Calculated properties

1. Cr2C (Fddd, orthorhombic), -4.5% biaxial strain in the (001) plane, other dimensions held: MACE-MPA-0 (machine-learned potential) strain energy 119.3 meV atom⁻¹, mean biaxial stress (tension positive) -55.16 GPa
2. Zr2GeC MAX phase, +2.25% biaxial strain in the (0001) plane: DFT (LDA) D(E) averaged from about 0.2 eV below to about 0.2 eV above E_F 0.373 states/eV per atom, strain energy 13.56 meV atom⁻¹, mean biaxial stress (tension positive) 6.048 GPa